Computed values

Pt₇Rh₂La₃ (space group C2/m), neutral Pt vacancy (VPt) (6-fold site), simulation box of 36 atoms by r2SCAN -> average outward relaxation of the first-neighbor shell around the defect 0.004 Å, maximum change in position of a host atom 0.054 Å
InScRb₂Cl₆ (space group R3̄), neutral Cl vacancy (VCl), simulation box of 30 atoms by HSE06 -> average outward relaxation of the first-neighbor shell around the defect -0.285 Å, maximum change in position of a host atom 1.800 Å
Ru3PdAl4 (space group Pmmm), neutral Al vacancy (next to 6 Al, 2 Pd and 6 Ru), 32-atom cell by r2SCAN -> average outward relaxation of the first-neighbor shell around the defect -0.022 Å, maximum change in position of a host atom 0.097 Å
ordered Mg₀.₄Cd₀.₂Zn₀.₄Se (space group P1), neutral Mg vacancy (VMg) (site 2 of 2), simulation box of 30 atoms by PBEsol -> average outward relaxation of the first-neighbor shell around the defect -0.166 Å, maximum change in position of a host atom 0.193 Å
AgF₂H (space group R3̄m), neutral F vacancy (VF), simulation box of 32 atoms by r2SCAN -> average outward relaxation of the first-neighbor shell around the defect -0.100 Å, maximum change in position of a host atom 0.537 Å
ZnCaAsH (space group R3̄m), neutral H vacancy (VH), simulation box of 56 atoms by r2SCAN -> average outward relaxation of the first-neighbor shell around the defect -0.085 Å, maximum change in position of a host atom 0.085 Å
Ge3Si (space group Pm), neutral Si vacancy (site 3 of 4), 64-atom cell by r2SCAN -> average outward relaxation of the first-neighbor shell around the defect -0.538 Å, maximum change in position of a host atom 2.048 Å
Ba3AuGa (space group Fmmm), neutral Ga vacancy, 30-atom cell by r2SCAN -> average outward relaxation of the first-neighbor shell around the defect -0.016 Å, maximum change in position of a host atom 0.149 Å